Simulation summary

[DFT (PBEsol)] HgZn3S3Te (P3m1): incompressibility = 63 GPa
[MACE-MPA-0 (machine-learned potential)] HfZr2Ru3Ge2Si (Amm2): incompressibility = 210 GPa
[HISS] Hf2WAl3 (R-3m): incompressibility = 161 GPa
[PET-OMAD-S (machine-learned potential)] Cd4Ge4As3P5 (Cm): incompressibility = 60 GPa
[PET-OMat-S (machine-learned potential)] Sn3Ba4SiGe4 (P1): incompressibility = 37 GPa
[MACE-MPA-0 (machine-learned potential)] Pd2Ni5 (R-3m): incompressibility = 195 GPa
[DFT (PBEsol)] Zn3Mg2S2O3 (P1): incompressibility = 101 GPa
[MACE-MPA-0 (machine-learned potential)] In5Ge (Cmmm): incompressibility = 35 GPa
[Stillinger-Weber (force field)] ZnCd4Se5 (I-4): incompressibility = 56 GPa
[SevenNet-0+D3(BJ) (machine-learned potential)] Sb2S2Te (R3m): incompressibility = 37 GPa
[HSE06 hybrid DFT] RuFe5Ti3Si3 (Imm2): incompressibility = 260 GPa
[PET-OMat-S (machine-learned potential)] AuNiTaTi (P4mm): incompressibility = 169 GPa